First-principles data

When orthorhombic Sc₃Te₂ in Pnma is calculated with r2SCAN, the mean atoms-in-molecules (AIM) basin volume for Sc is 14.9 Å3 and the mean atoms-in-molecules (AIM) basin volume for Te is 37.3 Å3.

We ran r2SCAN on orthorhombic AlTi₅ in Cmmm and found that its mean atoms-in-molecules (AIM) basin volume for Ti is 15.5 Å3 and its mean atoms-in-molecules (AIM) basin volume for Al is 23.4 Å3.

We ran r2SCAN+U on clinopyroxene FeGe₂NaO₆ and found that its mean atoms-in-molecules (AIM) basin volume for Na is 8.3 Å3, its mean atoms-in-molecules (AIM) basin volume for Fe is 7.7 Å3, its mean atoms-in-molecules (AIM) basin volume for Ge is 7.5 Å3 and its mean atoms-in-molecules (AIM) basin volume for O is 14.4 Å3.

When monoclinic BrF₃Tl₂ in C2/m is calculated with r2SCAN+rVV10, the mean atoms-in-molecules (AIM) basin volume for Tl is 23.9 Å3, the mean atoms-in-molecules (AIM) basin volume for Br is 37.3 Å3 and the mean atoms-in-molecules (AIM) basin volume for F is 14.4 Å3.